Computed values

1. β-Si3N4 (0001) with surface densities of 6.0 nm⁻² for NH2 and 6.0 nm⁻² for NH, N atom (in F4H3MoN2; bonded to H, N and Mo) of the adsorbed product of the step N-MoF5* + N2H4 → N-MoF4(NHNH2)* + HF (earlier: MoF6 binds at N-H and loses F as HF), adsorption density 0.67 nm⁻²: PBEsol ΔSCF on r2SCAN+rVV10 geometries (remark: its lab check passed, but had no case like this; the product may have lower forms; less sure, as electrons probably drifted into a level that the hole pulls down) N 1s BE (vs. E_vac of the adsorbate-free surface, one-point calibration to experiment) 403.11 eV, N 1s core-level shift with respect to the substrate line 2.56 eV
2. (101) face of alpha-cristobalite SiO2 carrying 4.9 hydroxyls per square nanometre as single silanols, N atom (in C7H12NZr; bonded to 2 C and Zr) of the adsorbed product of the step O-Zr(C5H5)(NMe2)2* → O-ZrH(C5H5)(NMe2)* + MeN=CH2 (earlier: ZrCp(NMe2)3 binds at O-H and loses NMe2 as HNMe2), adsorption density 0.61 nm⁻²: PBEsol ΔSCF on r2SCAN+rVV10 geometries (remark: its lab check passed, but had no case like this; the product may have lower forms) N 1s BE (vs. E_vac of the adsorbate-free surface, one-point calibration to experiment) 403.81 eV